{"formula": "ordered BiI0.75Br0.25", "sg": "No. 8", "xc": "r2SCAN", "remark": "doubtful: it includes the strain energy of another functional's geometry", "formation energy referenced to the C2/m phases of BiI and BiBr [meV per atom]": 2.855}